the reactant complex of the gas-phase abstraction Pt(CH3)3Cp + O → Pt(CH2)(CH3)2Cp + OH, triplet
functional: ωB97X-D3(BJ)
relative entropy at 298 K and 1 bar (vs. separated reactants): -116.5 J/(mol K)
additional inter-reactant Pt–O bond distance: 2.79 Å
Mayer bond order (MBO) of the additional Pt–O bond linking the reactants: 0.17
Hirshfeld charge of the first reactant fragment: 0.08 e
net unpaired spin population on the atoms from the first reactant: 0.25